RPBE gives CuIrMoW (Pmm2, no. 25) a computed E_gap of 0.00 eV.